Computed values

## Ca2Cu4GeAs3 (space group C222), P_As (4-fold site), 1 in 9
r2SCAN+SOC results
D(E) averaged from about 0.4 eV below to about 0.4 eV above EF: 0.276 states/eV per atom

## MgAu5Al (space group P4/mmm)
mBEEF results
D(E) averaged from about 0.4 eV below to about 0.4 eV above EF: 0.276 states/eV per atom

## SrLaIr (space group P3m1)
r2SCAN+SOC results
D(E) averaged from about 0.4 eV below to about 0.4 eV above EF: 0.520 states/eV per atom

## La3PdAl3Si2 (space group P31m)
HISS results
D(E) averaged from about 0.4 eV below to about 0.4 eV above EF: 0.372 states/eV per atom

## BaAg2Al2 (space group P4/nmm), neutral v_Ag (4-fold site), 30-atom cell
HSE06 hybrid DFT results
D(E) averaged from about 0.4 eV below to about 0.4 eV above EF: 0.463 states/eV per atom

## YCuSi (space group Pmmm), Ge_Si, 1 in 8
r2SCAN meta-GGA results
D(E) averaged from about 0.4 eV below to about 0.4 eV above EF: 0.448 states/eV per atom

## TaRu2RhAl2 (space group P4mm), neutral v_Rh (site 2 of 2), 48-atom cell
r2SCAN meta-GGA results
D(E) averaged from about 0.4 eV below to about 0.4 eV above EF: 0.564 states/eV per atom

## Co4ZnSi3 (space group R3), neutral v_Si, 32-atom cell
DFT (PBEsol) results
D(E) averaged from about 0.4 eV below to about 0.4 eV above EF: 0.858 states/eV per atom
spin polarization near the Fermi level: -4.07 %
maximum site-projected spin moment: 0.523 Bohr magnetons